Computed values

- TiGaB (space group P-6m2), -0.5% biaxial strain in the (0001) plane: LDA (remark: without LO-TO splitting) ω$_{max}$(Γ) 669 1/cm